Computed values

With PBEsol, we obtain for LiInCo2O4 (C2/m, monoclinic) a ⟨d_NN⟩ (In site, 6-fold coordination) of 2.169 Å.

With PBEsol, we obtain for InSc5GaN7 (Cm, monoclinic) a ⟨d_NN⟩ (In site, 6-fold coordination) of 2.294 Å.

Calculations on In4S3Te3 (P2/m, monoclinic) with PBE+D3(BJ) yield a ⟨d_NN⟩ (In site, 6-fold coordination) of 2.863 Å.

Calculations on monoclinic InGaO3 (C2/m, monoclinic) with PBE yield a ⟨d_NN⟩ (In site, 6-fold coordination) of 2.204 Å.

With PBEsol, we obtain for InScAl2O6 (P21/c, monoclinic) a ⟨d_NN⟩ (In site, 6-fold coordination) of 2.212 Å.

With PBE, we obtain for Sc4InN5 (C2/m, monoclinic) a ⟨d_NN⟩ (In site, 6-fold coordination) of 2.338 Å.

With PBE, we obtain for Ni3Sn3In (Cm, monoclinic) a ⟨d_NN⟩ (In site, 6-fold coordination) of 2.759 Å.

Calculations on AgH4InO4 (P2/m, monoclinic) with PBE+D3(BJ) yield a ⟨d_NN⟩ (In site, 6-fold coordination) of 2.194 Å.